Calculated properties

With ωB97X-D3(BJ), we obtain for the transition state of the gas-phase protolysis MoH2Cp2 + H2O2 → MoH(OOH)Cp2 + H2 (reaction path with spin multiplicity 1) a H···H distance (forming bond) of 0.90 Å and a Mayer BO (H-H, forming) of 0.65.